Calculated properties

With TASK, we obtain for Ce2PdZnO6 [R-3] a total magnetic moment per atom of 0.20 μ_B/atom. Calculations on GaSn [C2/m] with DFT-PBEsol yield a mean atomic volume of 22.7 Å3/atom.